formula	system	functional	remark	harmonic ν_max of H [1/cm]	H Bader charge [e]
interstitial H in amorphous In-Sn-Zn oxide (In:Sn:Zn = 4:1:1)	charge -1, with H bonded to Zn at 1.72 Å, In at 1.93 Å, and 2.50 Å from the nearest O	r2SCAN	a learned potential made the glass; this method's wavenumbers just missed their lab check	1420	-0.45